DFT results

| Compound | System | Theory | Remark | Energy of the heaped or upright form less the flat-lying form [eV] |
|---|---|---|---|---|
| Pd6/Ag(111) | not reacted with the substrate | RPBE | the same calculation in r2SCAN+rVV10 missed its lab check; rests on an intact structure that is metastable against reacting with the surface | 0.57 |
| a 4-atom In cluster on bare InP(110) | unreacted with the surface | HSE06+D3(BJ)//r2SCAN+rVV10 | the same calculation in r2SCAN+rVV10 missed its lab check; the heaped form may be barely stable, or a saddle; the flat form isn't level | 1.04 |
| clean TaC(100) surface with an adsorbed Al_6 cluster | not reacted with the substrate | r2SCAN+rVV10 | this method missed its lab check | 0.08 |
| a 6-atom Bi cluster on monolayer MoSe2 | unreacted with the surface | rev-vdW-DF2 | the same calculation in r2SCAN+rVV10 missed its lab check; the flat form isn't level | -1.84 |
| supported Nb_5 cluster on bare θ-TaN(0001), Ta-terminated | not reacted with the substrate | RPBE | the same calculation in r2SCAN+rVV10 missed its lab check | 1.12 |
| Ru_2/m-HfO₂(-111) with 2.3 terminal OH/nm² and 2.3 bridging OH/nm² | not reacted with the substrate | rev-vdW-DF2 | the same calculation in r2SCAN+rVV10 missed its lab check; rests on an intact structure that is metastable against reacting with the surface | 0.84 |
| a 2-atom Nb cluster on monolayer 1T-HfS2 | unreacted with the surface | r2SCAN+rVV10 | this method missed its lab check | 2.35 |
| 3-atom Co nanocluster on β-Si₃N₄(10-10) whose surface holds 4.5 NH₂ and 4.5 NH per nm² | not reacted with the substrate | rev-vdW-DF2 | the same calculation in r2SCAN+rVV10 missed its lab check; may include a change of the surface itself; an atom lies within the surface; the flat form isn't level | 0.10 |
| supported Re cluster (4 atoms) on clean TiO₂(110) in the rutile structure | not reacted with the substrate | HSE06+D3(BJ)//r2SCAN+rVV10 | the same calculation in r2SCAN+rVV10 missed its lab check; rests on an intact structure that is metastable against reacting with the surface; the program warned about an electronic state; depends on the slab's thickness | 0.14 |
| Sn_6/(2×1)-O/Mo(110) (θ_O = 0.5 ML, O at 3-fold hollow sites) | not reacted with the substrate | RPBE | the same calculation in r2SCAN+rVV10 missed its lab check; a larger cell may hold a lower, longer shape; rests on an intact structure that is metastable against reacting with the surface | 0.22 |
| clean TiC(100) surface with an adsorbed Mg_3 cluster | not reacted with the substrate | RPBE | the same calculation in r2SCAN+rVV10 missed its lab check | 0.57 |
| a 5-atom Co cluster on bare RuAl(110) | unreacted with the surface | PBEsol | the same calculation in r2SCAN+rVV10 missed its lab check | 0.74 |
| Pd6/Rh(111) | not reacted with the substrate | RPBE | the same calculation in r2SCAN+rVV10 missed its lab check; a larger cell may hold a lower, longer shape | 0.97 |
| 3-atom Nb nanocluster on the hydroxylated α-Al₂O₃(0001) surface carrying 15.3 bridging OH per nm² | not reacted with the substrate | rev-vdW-DF2 | the same calculation in r2SCAN+rVV10 missed its lab check; may include a change of the surface itself; rests on an intact structure that is metastable against reacting with the surface | -0.19 |
| 3-atom Bi cluster on Ru(0001) covered by a full monolayer of H in fcc hollow sites | not reacted with the substrate | RPBE | the same calculation in r2SCAN+rVV10 missed its lab check | 1.78 |
| cluster of 4 tin atoms on an octahedrally coordinated (1T) PtSe₂ monolayer | not reacted with the substrate | rev-vdW-DF2 | the same calculation in r2SCAN+rVV10 missed its lab check | 0.26 |
| a 3-atom Ru cluster on α-cristobalite SiO2(101) with 4.9 NH2 per nm² | unreacted with the surface | r2SCAN+rVV10 | this method missed its lab check; may include a change of the surface itself; rests on an intact structure that is metastable against reacting with the surface; the surface is metastable, as it has a lower form | -0.03 |
| clean MgO(100) surface with an adsorbed Fe_2 cluster | not reacted with the substrate | r2SCAN+rVV10 | this method missed its lab check; the heaped form may be barely stable, or a saddle | 0.53 |
| clean ZrN(100) surface with an adsorbed Sn_4 cluster | not reacted with the substrate | PBEsol | the same calculation in r2SCAN+rVV10 missed its lab check | 0.39 |
| a 6-atom Zn cluster on monolayer WS2 | unreacted with the surface | RPA@PBEsol//r2SCAN+rVV10 | a larger cell may hold a lower, longer shape; not checked against measurements; its convergence wasn't tested | 0.21 |
| adsorbed niobium cluster of 4 atoms on the clean Ti-terminated TiN(111) surface | not reacted with the substrate | r2SCAN+rVV10 | this method missed its lab check; the slab's magnetism may be an artefact | 1.46 |
| Sb_5/(2×1)-O/W(110) (θ_O = 0.5 ML, O at 3-fold hollow sites) | not reacted with the substrate | RPBE | the same calculation in r2SCAN+rVV10 missed its lab check; the flat form isn't level | 0.70 |
| Mn6/Pt(111) | not reacted with the substrate | RPBE | the same calculation in r2SCAN+rVV10 missed its lab check | 1.49 |
| Mo_4 cluster on the clean m-WO₃(001) surface | not reacted with the substrate | r2SCAN+rVV10 | this method missed its lab check; an atom lies within the surface; may include a change of the surface itself; the two forms lie at unlike depths, so it's no preference of shape | 0.35 |
| 5-atom Re cluster on single-layer hexagonal BN | not reacted with the substrate | rev-vdW-DF2 | the same calculation in r2SCAN+rVV10 missed its lab check; the program warned about an electronic state; the flat form may be barely stable, or a saddle | -2.74 |